Calculated properties

crystal  space group  case  theory  remark  result
C4Si3W(11-20) surface  P3m1  thickness t = 7.8 Å  WC  doubtful: it includes the strain energy of another functional's geometry  γ_surf 2.50 J/m²
ordered In0.5Al0.5As0.5Sb0.5(11-20) surface  P3m1  thickness t = 6.5 Å  DFT-LDA  -  ionization potential (IP) 5.16 eV
ordered Hf0.25Zr0.75C  Cmmm  -  optB88-vdW  -  formation energy per atom -1.07 eV atom⁻¹
Ru2Al3  I4/mmm  Hg substituting for Al (next to 6 Al and 8 Ru), 1 in 15  MACE-MPA-0 (machine-learned potential)  -  ΔE_sub 2.83 eV
ordered Sn0.5Ge0.5S0.5Te0.5(11-20) surface  R3m  thickness t = 6.2 Å  GGA-PBEsol  -  calculated bandgap energy 0.34 eV
La2NiSi3  P-6m2  -  DFT-LDA  -  formation energy per atom -0.74 eV atom⁻¹
Nb2VCN2  I4/mmm  neutral Nb vacancy, 30-atom cell, from the pure elements  optB88-vdW  doubtful: it includes the strain energy of another functional's geometry  defect formation energy 1.30 eV
CrPdSb2  P-3m1  -  SevenNet-0 (machine-learned potential)  -  formation energy per atom -0.23 eV atom⁻¹